Simulation summary

ZnO, (F_{O} + N_{O}) complex, lowest formation energy configuration for each q by r²SCAN (remark: its two charges lie on unlike sites or axes; not checked against measurements) => donor level (0/+1) above Ev 0.29 eV, dε(+1/0)/dP, referenced to the VBM -6 meV/GPa, linear pressure coefficient of E_CBM − ε(+1/0) 17 meV/GPa